DFT results

According to PBEsol, cubic ScNi2 [Fd-3m] (r2SCAN-optimized geometry) has a mean Fermi velocity of 3.18 ×10⁵ m/s.

According to HSE06, Li2Ni12P7 [P-6] (r2SCAN structure) has a mean Fermi velocity of 4.17 ×10⁵ m/s.

According to r2SCAN + SOC, ThSi2-type barium digermanide (r2SCAN-optimized geometry) has a mean Fermi velocity of 4.89 ×10⁵ m/s.

According to PBEsol, orthorhombic Lu2Au [Pnma] (relaxed using the r2SCAN functional, b the shortest axis and c the longest) has a mean Fermi velocity of 2.92 ×10⁵ m/s.

According to r2SCAN + SOC, tetragonal HgCd2 [I4/mmm] (r2SCAN-optimized geometry) has a mean Fermi velocity of 13.5 ×10⁵ m/s.

At the PBEsol level, gamma-titanium monoaluminide [P4/mmm] (r2SCAN-optimized geometry) shows a mean Fermi velocity of 4.24 ×10⁵ m/s.

At the r2SCAN + SOC level, cubic LiRhAl2 [Fm-3m] (r2SCAN-optimized geometry) shows a mean Fermi velocity of 9.14 ×10⁵ m/s.

According to r2SCAN + SOC, SrAl2Si2 [P-3m1] (r2SCAN structure) has a mean Fermi velocity of 4.10 ×10⁵ m/s.

According to HSE06, cubic Li2CdGe [Fm-3m] (r2SCAN-optimized geometry) (remark: the lattice has imaginary phonons at 295 K in one or more functionals) has a mean Fermi velocity of 10.7 ×10⁵ m/s.

According to r2SCAN, cubic TiBe [Pm-3m] (r2SCAN-optimized geometry) has a mean Fermi velocity of 3.64 ×10⁵ m/s.

At the r2SCAN + SOC level, orthorhombic ZrPdGe [Pnma] (relaxed using the r2SCAN functional, b the shortest axis and c the longest) (remark: its Fermi surface is small, so slight doping could change this greatly) shows a mean Fermi velocity of 3.20 ×10⁵ m/s.

According to HSE06, ZrAl3-type MgPd3 (r2SCAN-optimized geometry) has a mean Fermi velocity of 6.74 ×10⁵ m/s.

According to PBEsol, orthorhombic ZrIrSi [Pnma] (relaxed using the r2SCAN functional, b the shortest axis and c the longest) has a mean Fermi velocity of 3.02 ×10⁵ m/s.

At the r2SCAN + SOC level, L1₁-ordered PtCu (r2SCAN-optimized geometry) shows a mean Fermi velocity of 7.77 ×10⁵ m/s.

According to PBEsol, orthorhombic PdSn4 [Ccce] (r2SCAN cell and atomic positions, with b > a > c) has a mean Fermi velocity of 8.00 ×10⁵ m/s.

According to r2SCAN, trigonal Li7Pb2 [P-3m1] (r2SCAN-optimized geometry) has a mean Fermi velocity of 7.01 ×10⁵ m/s.

At the PBEsol level, hexagonal Zr3Cu4Ge2 [P-62m] (r2SCAN-optimized geometry) shows a mean Fermi velocity of 2.71 ×10⁵ m/s.

According to r2SCAN, hexagonal niobium(II) sulfide [P-6m2] (r2SCAN-optimized geometry) has a mean Fermi velocity of 6.22 ×10⁵ m/s.

According to r2SCAN, Zr2CuSi4 [Cmcm] (r2SCAN structure, axes c < a < b) has a mean Fermi velocity of 5.54 ×10⁵ m/s.

According to r2SCAN + SOC, Chevrel-type CdMo6Se8 (r2SCAN-optimized geometry) has a mean Fermi velocity of 1.51 ×10⁵ m/s.

According to PBEsol, cubic LiAg2Al [Fm-3m] (r2SCAN-optimized geometry) has a mean Fermi velocity of 12.4 ×10⁵ m/s.

At the r2SCAN level, tetragonal BaAl2Ge2 [I4/mmm] (r2SCAN-optimized geometry) shows a mean Fermi velocity of 5.22 ×10⁵ m/s.

According to r2SCAN, cubic La4Pb3 [I-43d] (r2SCAN-optimized geometry) (remark: its Fermi surface is small, so slight doping could change this greatly; it has a gap, or nearly one, in some functional, so may be no metal) has a mean Fermi velocity of 3.68 ×10⁵ m/s.

According to HSE06, tetragonal KNb4O6 [P4/mmm] (r2SCAN-optimized geometry) has a mean Fermi velocity of 6.03 ×10⁵ m/s.

According to HSE06, Pt5Se4 [P21/c] (r2SCAN structure, axes b < a < c) has a mean Fermi velocity of 6.40 ×10⁵ m/s.

At the LAK level, trigonal Pd13Tl9 [P-3m1] (r2SCAN-optimized geometry) shows a mean Fermi velocity of 5.53 ×10⁵ m/s.

According to LAK, orthorhombic Sc3P [Pnma] (r2SCAN cell and atomic positions, with b > a > c) has a mean Fermi velocity of 1.72 ×10⁵ m/s.

At the r2SCAN level, NiH [Fm-3m] (r2SCAN structure) shows a mean Fermi velocity of 4.84 ×10⁵ m/s.

According to PBEsol, orthorhombic LuCu2 [Imma] (r2SCAN-optimized geometry with lattice parameters a < b < c) has a mean Fermi velocity of 5.82 ×10⁵ m/s.

According to HSE06, rhombohedral Zr2Al4C5 [R-3m] (r2SCAN-optimized geometry) has a mean Fermi velocity of 4.36 ×10⁵ m/s.

At the LAK level, antiperovskite La3AlC (r2SCAN-optimized geometry) shows a mean Fermi velocity of 2.93 ×10⁵ m/s.

According to r2SCAN + SOC, ilmenite silver bismuthate (r2SCAN-optimized geometry) (remark: its Fermi surface is small, so slight doping could change this greatly) has a mean Fermi velocity of 2.34 ×10⁵ m/s.